Calculated properties

With r2SCAN+rVV10, we obtain for the band of the O-H stretch of OH bonded to Hf (the higher in wavenumber of 2 such; one mode per cell) at the reacting site after the step Hf-O-H* + SiCl4 → Hf-O-SiCl3* + HCl (earlier: HfCl4 binds at O-H and loses Cl as HCl, then H2O replaces the grafted group's Cl with OH, releasing HCl (three times)) on hydroxylated α-cristobalite SiO$_{2}$(101) (single silanols, 4.9 OH/nm²) (supercell cross-section 1.6 nm²) (remark: not checked against measurements; the product may have lower forms) an I$_{IR}$ per cell (E ⊥ surface) of 6.7 km/mol. With DFT (PBEsol), we obtain for the band of the antisymmetric deformation of CH3 bonded to N (mixed with the antisymmetric deformation of CH3 bonded to C; the lower in wavenumber of 2 such; 3 modes per cell) at the reacting site after the step O-H* + Hf(NEtMe)4 → O-Hf(NEtMe)3* + HNEtMe on Si(100)-(2×1):H,OH (one of each per dimer, OH at the same end of every dimer in a row) (supercell cross-section 1.2 nm²) (remark: not checked against measurements; the product may have lower forms) an I$_{IR}$ per cell (E ⊥ surface) of 7.2 km/mol. Calculations on the band of the C-H stretch of CH3 bonded to C (the 3rd highest in wavenumber of 3 such; one mode per cell) at the reacting site after the step Hf(NEtMe)4 → Hf(NEtMe)3* + NEtMe* on pristine β-Si$_{3}$N$_{4}$(0001) (supercell cross-section 1.5 nm²) with r2SCAN+rVV10 (remark: not checked against measurements; the product may have lower forms) yield an I$_{IR}$ per cell (E ⊥ surface) of 15 km/mol.